DFT results

When CdF6Hf (P4/mmm) (-2.25% biaxial strain in the (001) plane) is calculated with DFT-r2SCAN, the cell volume per atom is 18.7 Å³ per atom.

We ran DFT-r2SCAN on AsCdPSn (P1) and found that its cell volume per atom is 26.9 Å³ per atom.

When Cu2GdO4 (I41/a) is calculated with DFT-PBEsol, the cell volume per atom is 11.0 Å³ per atom.

We ran DFT-r2SCAN on BaCuZn2 (Cmcm) (+1.5% uniaxial strain along [100]) and found that its cell volume per atom is 22.8 Å³ per atom.